Formula  Symmetry  Method  Remark  Energy of mixing from HfNbSe2Te2 and HfNbS2Te2 in the Cm structure [meV/atom]
Hf1 Nb1 S1 Se1 Te2  No. 1  vdW-DF3-opt1  doubtful: it includes the strain energy of another functional's geometry  1.627